| Crystal | Space group | Case | Theory | Remark | Result | observed |
|---|---|---|---|---|---|---|
| ordered Al<sub>0.5</sub>Ga<sub>0.5</sub>N | P3m1 | neutral Al-site vacancy (V<sub>Al</sub>) (site 1 of 2), 32-atom simulation cell, with respect to the elemental phases | PET-OMat-S (machine-learned potential) | - | formation energy E<sub>f</sub> 8.66 eV | - |
| Ta<sub>5</sub>Al<sub>3</sub> | Fmmm | Sc replacing Ta (Sc<sub>Ta</sub>) (14-fold site), substitution level 1/20 | HSE06 | - | substitution energy E<sub>sub</sub> 0.59 eV | - |
| beta-manganese dioxide | P4<sub>2</sub>/mnm | Al replacing Mn (Al<sub>Mn</sub>), substitution level 1/8 | HSE06 | - | M<sub>tot</sub> per cell 2.001 μB; maximum site-projected spin moment 2.544 μB | - |
| ordered Ba<sub>0.5</sub>Sr<sub>0.5</sub>Te | P4/mmm | (110) facet, 17.0 Å slab | HSE06 | - | valence band maximum below the vacuum level 4.81 eV | - |
| ScHfPt4Al2 | P-6m2 | Ti substituting for Hf, 1 in 4 | r2SCAN | - | a 4.232 Å; c-axis length 8.677 Å; average distance from the dopant site to its 8 nearest neighbors 2.813 Å; per-atom volume change ΔV/V<sub>0</sub> -0.688 % | - |
| HfGeTe | - | (100) film, t ≈ 10 Å, outermost Ge atoms replaced with Pb | HSEsol+SOC | - | work function φ 4.31 eV | - |
| BaRhAl<sub>6</sub> | P4/mmm | - | r2SCAN | - | near-Fermi-level density of states (DOS, window half-width ≈ 0.4 eV) 0.362 states/eV per atom | - |
| Pt<sub>3</sub>Pd<sub>2</sub>Zn<sub>4</sub> | P-3m1 | neutral Zn-site vacancy (V<sub>Zn</sub>) (next to 3 Pd, 4 Pt and 1 Zn), 36-site supercell | r2SCAN | - | near-Fermi-level density of states (DOS, window half-width ≈ 0.4 eV) 0.327 states/eV per atom | - |
| RaCoTeO6 | P312 | neutral O interstitial, 27-atom cell | r2SCAN | - | near-Fermi-level density of states (DOS, window half-width ≈ 0.4 eV) 0.218 states/eV per atom; spin polarisation of the electronic states near the Fermi level -92.23 %; M<sub>tot</sub> per cell 4.999 μB; maximum site-projected spin moment 1.142 μB | - |
| hafnium nitride | P6<sub>3</sub>/mmc | - | HSEsol | - | near-Fermi-level density of states (DOS, window half-width ≈ 0.4 eV) 0.200 states/eV per atom | - |
| In<sub>6</sub>GaP<sub>7</sub> | R3 | Sb replacing P (Sb<sub>P</sub>) (site 3 of 3), substitution level 1/14 | r2SCANh | - | calculated width of the largest electronic gap close to E<sub>F</sub> 1.463 eV; calculated highest occupied to lowest unoccupied eigenvalue gap 1.463 eV | - |
| Ga<sub>2</sub>SbS<sub>4</sub> | I4/m | - | MACE-MPA-0 (machine-learned potential) | without LO-TO splitting | highest-frequency Γ mode without LO–TO splitting 372 1/cm | - |
| La<sub>4</sub>Bi<sub>2</sub>AsN<sub>2</sub> | C2/m | (010) facet, 6.2 Å slab | r2SCAN+SOC | - | calculated bandgap energy 0.00 eV | - |
| VCr | Imma | (110) facet, 7.0 Å slab | LDA | - | near-Fermi-level density of states (DOS, window half-width ≈ 0.2 eV) 1.056 states/eV per atom | - |
| SrInAlGe<sub>2</sub> | P3m1 | (11-20) facet, 8.7 Å slab | r2SCAN | - | CBM depth below vacuum 3.50 eV | - |
| La<sub>2</sub>Pd<sub>3</sub>AuGa<sub>4</sub> | P-4m2 | neutral Ga-site vacancy (V<sub>Ga</sub>) (site 2 of 3), 30-atom simulation cell, with respect to the elemental phases | r2SCAN | - | formation energy E<sub>f</sub> 1.68 eV | - |
| Pd<sub>2</sub>PtB<sub>2</sub> | C2 | - | PET-OMAD-S (machine-learned potential) | - | S-wave velocity of the polycrystalline material 2.191 km s⁻¹; Debye temperature Θ<sub>D</sub> from the average sound velocity 323.1 K | - |
| ordered AlAs<sub>0.4</sub>Sb<sub>0.6</sub> | Cm | (010) facet, 4.2 Å slab | HSE12s | - | calculated minimum direct band gap 2.311 eV | - |
| Ta<sub>5</sub>Mo<sub>2</sub> | - | (001) film, film thickness ~14 Å, {310}-oriented with respect to the parent cubic axes, Hf in place of the outermost Ta | PBEsol | - | calculated bandgap energy 0.00 eV | - |
| θ-alumina | - | - | DSH | - | calculated width of the largest electronic gap close to E<sub>F</sub> 8.591 eV; calculated highest occupied to lowest unoccupied eigenvalue gap 8.591 eV | band gap = 7.4 eV (θ) |
| lanthanum diselenide | P2<sub>1</sub>/c | - | r2SCAN | - | formation energy per atom -2.02 eV per atom | - |
| In2AlF6 | C2/m | (010) surface, 3.6 Å film | r2SCAN+D4 | doubtful | work function φ 5.59 eV | - |
| Rh<sub>2</sub>Ga<sub>5</sub> | P-1 | neutral Ga-site vacancy (V<sub>Ga</sub>) (9-fold site), 28-atom cell, Rh-rich growth conditions | mBEEF | doubtful: it includes the strain energy of another functional's geometry | formation energy E<sub>f</sub> 1.11 eV | - |
| MgCd<sub>3</sub>Zn<sub>2</sub>S<sub>6</sub> | P31m | (10-10) facet, 17.9 Å slab | HSE06 | - | calculated bandgap energy 2.98 eV | - |
| ordered Ga<sub>0.75</sub>Al<sub>0.25</sub>P<sub>0.5</sub>As<sub>0.5</sub> | Pm | - | M11 | - | calculated bandgap energy 5.93 eV | - |
| InAu<sub>2</sub>Sb | R-3m | (11-20) facet, 6.3 Å slab | HISS | doubtful: the cell's symmetry or starting geometry may have kept it from a lower structure | work function φ 4.91 eV | - |
| CaCu4P2 | R-3m | Pb substituting for Cu (6-fold site), 1 in 16 | r2SCAN | - | near-Fermi-level density of states (DOS, window half-width ≈ 0.4 eV) 0.171 states/eV per atom | - |
| Mg2C | Fm-3m | Se substituting for Mg, 2.5% Se | HSE06 | - | average distance from the dopant site to its 4 nearest neighbors 2.348 Å; per-atom volume change ΔV/V<sub>0</sub> 1.910 % | - |
| ordered SnS<sub>0.75</sub>SeTe<sub>0.25</sub> | Pm | neutral S on the Sn site (S<sub>Sn</sub>) (next to 4 S and 2 Se), 24-site supercell | PBEsol0 | - | calculated width of the largest electronic gap close to E<sub>F</sub> 0.924 eV; calculated highest occupied to lowest unoccupied eigenvalue gap 0.924 eV | - |
| GaMgBi<sub>2</sub> | P4/mmm | - | PET-MAD-S 1.6 (machine-learned potential) | doubtful: the cell and its end members may not have kept one structure | E<sub>mix</sub> (ref. GaBi<sub>3</sub> and GaMg<sub>3</sub>, both Pm-3m) -67.24 meV per atom | - |
| Li<sub>4</sub>V<sub>4</sub>Os<sub>4</sub>SnPb<sub>3</sub> | P-43m | - | HSE06 | - | formation energy per atom -0.06 eV per atom | - |
| MgZn<sub>2</sub>O<sub>3</sub> | P-3m1 | Mn replacing Zn (Mn<sub>Zn</sub>) (site 2 of 2), substitution level 1/16 | B1WC | - | calculated highest occupied to lowest unoccupied eigenvalue gap 1.606 eV; M<sub>tot</sub> per cell 5 μB; maximum site-projected spin moment 4.512 μB | - |